DFT results

Task: estimate the DD-r2SCAN result for Te on O's site in monoclinic HfO2 (space group P21/c) (on the O site with 3 Hf neighbours at a mean 2.08 Å, net spin 1 μB at charge +1 and 0 μB at charge 0) (remark: it has rearranged away from the named sites; one charge is never the lowest (negative U); the host also self-traps holes; such values missed their lab check).
Answer: vertical emission energy for radiative hole capture at charge state 0 2.09 eV and vertical hole photoionization energy of the defect in charge state +1 4.25 eV